Computed values

[DFT (r2SCAN)] Rh2HfAl [Fm-3m]: DOS at the Fermi level = 0.71 per eV per atom
[DFT (r2SCAN)] Mg₄Ga₃ [P-3]: theoretical E_g = 0.00 eV
[DFT (r2SCAN)] Ni5In3 [Cmmm]: G = 44.5 GPa, modulus of elasticity = 121 GPa, ν = 0.36, density = 9.52 g/cc, bulk modulus −V(∂P/∂V) = 150 GPa, Ranganathan–Ostoja-Starzewski anisotropy index = 2.0
[GW (G₀W₀@HSE06)] Ba₃CaSi₂ [Ibam]: theoretical smallest direct band-gap energy E_g,dir = 0.46 eV, QP weight at the VBM = 0.70, spectral weight of the quasiparticle peak at the CBM = 0.72, bandgap calculated with spin–orbit coupling (SOC) = 0.46 eV, theoretical E_g^dir (with SOC) = 0.46 eV
[r²SCAN+rVV10] Sr3GeO [Pnma]: electron effective mass along [010] = 0.14 m_0, m_e* along a = 0.38 m_0, electron effective mass m_e* along the c direction = 0.43 m_0
[DFT (r2SCAN)] Nb2Zn3Al [R-3m]: CIELAB lightness L* = 76, a* coordinate in CIELAB color space = 0.00, yellowness (b*) = 0.00, chroma (C*_ab) = 1
[DFT (r2SCAN)] V₂W₂Cr [C2/m]: V 3d projected DOS at the Fermi level (states/eV per V atom) = 0.67, W 5d projected DOS at the Fermi level (states/eV per W atom) = 0.26, Cr 3d projected DOS at the Fermi level (states/eV per Cr atom) = 0.45
[r²SCAN+rVV10] HfSnO₃ [R-3]: avg. Bader vol. (Hf) = 9.9 Å^3, avg. Bader vol. (Sn) = 27.4 Å^3, avg. Bader vol. (O) = 15.4 Å^3
[r²SCAN+U] TlNpWO₆ [Cm]: Bader partial charge averaged over Tl sites = 0.83 e, Bader partial charge averaged over Np sites = 2.78 e, Bader partial charge averaged over W sites = 3.24 e, Bader partial charge averaged over O sites = -1.14 e
[DFT (r2SCAN)] Cr₃B₂ [P4/mbm]: Cr 3d projected DOS at the Fermi level (states/eV per Cr atom) = 1.04, B 2p projected DOS at the Fermi level (states/eV per B atom) = 0.062
[r²SCAN+rVV10] CH₅N₇O₃ [C2/c]: Bader partial charge averaged over C sites = 1.79 e, Bader partial charge averaged over H sites = 0.50 e, Bader partial charge averaged over O sites = -0.58 e, Bader partial charge averaged over N sites = -0.37 e
[DFT (r2SCAN)] BaSn₂Ge₂ [I4/mmm]: Ba 5d projected DOS at the Fermi level (states/eV per Ba atom) = 0.38, Sn 5s projected DOS at the Fermi level (states/eV per Sn atom) = 0.072, Sn 5p projected DOS at the Fermi level (states/eV per Sn atom) = 0.26, Ge 4s projected DOS at the Fermi level (states/eV per Ge atom) = 0.068, Ge 4p projected DOS at the Fermi level (states/eV per Ge atom) = 0.24
[r²SCAN+rVV10] PbS [P2₁/m]: Bader partial charge averaged over Pb sites = 0.98 e, Bader partial charge averaged over S sites = -0.98 e
[DFT (r2SCAN)] Ni₃MnSe₆ [R3]: G = 34.5 GPa, modulus of elasticity = 90.8 GPa, ν = 0.32, density = 6.43 g/cc, bulk modulus −V(∂P/∂V) = 82.0 GPa, Ranganathan–Ostoja-Starzewski anisotropy index = 0.27
[hybrid DFT (HSE06)] 2-MnP4 [P-1]: theoretical smallest direct band-gap energy E_g,dir = 1.69 eV, bandgap calculated with spin–orbit coupling (SOC) = 1.54 eV [expt.: MnP4 (monoclinic 8-layer (8L), C2/c): band gap 0.28 eV (single crystal, thermal gap, twice the resistivity activation energy, resistivity vs temperature)]
[r²SCAN+rVV10] NaSr₃Sb₂H [Immm]: hole effective mass along [100] = 0.14 m_0, hole effective mass along [010] = 1.5 m_0
[hybrid DFT (HSE06)] RbFeHfS₃ [P-1]: theoretical smallest direct band-gap energy E_g,dir = 0.90 eV, bandgap calculated with spin–orbit coupling (SOC) = 0.89 eV
[DFT (r2SCAN)] Ca₃Bi₂O₇ [Cmc2₁]: avg. Bader vol. (Ca) = 12.5 Å^3, avg. Bader vol. (Bi) = 15.1 Å^3, avg. Bader vol. (O) = 15.6 Å^3
[DFT (r2SCAN)] CuF₃ [R-3c]: V_zz at the Cu nucleus = -0.29 ×10²¹ V/m², η of the EFG at Cu = 0.00, absolute value of the nuclear quadrupole coupling constant of copper = 1.53 MHz, position of the highest-frequency peak in the copper NQR spectrum = 0.763 MHz, V_zz at the F nucleus = 20.7 ×10²¹ V/m², η of the EFG at F = 0.33
[DFT (r2SCAN)] SrCo₂In₅ [Immm]: G = 33.9 GPa, modulus of elasticity = 84.8 GPa, ν = 0.25, density = 7.12 g/cc, bulk modulus −V(∂P/∂V) = 56.3 GPa, Ranganathan–Ostoja-Starzewski anisotropy index = 0.14
[DFT (r2SCAN)] NbVIr₂ [P4/mmm]: magnitude of the V spin magnetic moment with spin-orbit coupling = 1.36 μ_B
[r²SCAN shifted to the HSE06 gap] Rb3Pu(AsO4)2 [C2/m]: lowest photon energy with direct absorption coefficient α_dir ≥ 1 μm⁻¹ = 4.56 eV, theoretical E_onset − E_g = 1.24 eV, lowest photon energy with direct absorption coefficient α_dir ≥ 10 μm⁻¹ = 5.84 eV, α at 589 nm (direct transitions only) = 0.00 per μm, maximum theoretical PV efficiency for a 0.5-micrometer-thick absorber (direct absorption only) = 0.2 %
[DFT (r2SCAN)] Zr4RhCu3 [R-3m]: ω_p = 3.38 eV, Fermi velocity v_F (rms) = 3.00 ×10⁵ m/s, resistivity–mean free path product (ρλ) = 14.9 ×10⁻¹⁶ Ω m², ω_p,min = 3.04 eV, ω_p,max = 3.53 eV, ρλ along the most favorable axis = 14.6 ×10⁻¹⁶ Ω m²
[DFT (r2SCAN)] PbTbCuSe₃ [Pnma]: energy offset between the first and second valence bands = 0.00 eV
[DFT (r2SCAN)] ZrV(PO4)3 [R3c]: per-atom electron population of the occupied Zr(4d) states = 1.7, normalized first moment of the occupied Zr 4d projected density of states about the VBM = -4.02 eV, per-atom electron population of the occupied V(3d) states = 2.9, normalized first moment of the occupied V 3d projected density of states about the VBM = -4.25 eV, per-atom electron population of the occupied P(3p) states = 1.0, normalized first moment of the occupied P 3p projected density of states about the VBM = -5.15 eV
[DFT (r2SCAN)] Ho₂Fe₁₇C₃ [R-3m]: ρ × λ (worst axis) = 25.6 ×10⁻¹⁶ Ω m², spin polarization of the current = 52 %
[DFT (r2SCAN)] EuFeOSe [P4/nmm]: CIELAB lightness L* = 59, a* coordinate in CIELAB color space = 5, yellowness (b*) = 20, chroma (C*_ab) = 20
[DFT (r2SCAN)] ZrCu₂P₂ [P-3m1]: Bader partial charge averaged over Zr sites = 1.81 e, Bader partial charge averaged over Cu sites = 0.28 e, Bader partial charge averaged over P sites = -1.18 e
[DFT (r2SCAN)] Ni₄Au₂Sn₇ [C2/m]: ρ × λ (worst axis) = 33.3 ×10⁻¹⁶ Ω m²
[hybrid DFT (HSE06)] Ag₄MgMo₂Te₈O₂₄ [P1]: theoretical smallest direct band-gap energy E_g,dir = 2.50 eV
[DFT (r2SCAN)] Ca₂Rh₄ZnSn₃ [P-4m2]: interband ε_2 at 0.5 eV = 89, interband ε_2 at 0.75 eV = 43, interband ε_2 at 1 eV = 34, interband ε_2 at 1.25 eV = 30, interband ε_2 at 1.5 eV = 21, interband ε_2 at 2 eV = 16
[DFT (r2SCAN)] Co₁₃Zn₃ [Amm2]: avg. Bader vol. (Co) = 11.3 Å^3, avg. Bader vol. (Zn) = 11.6 Å^3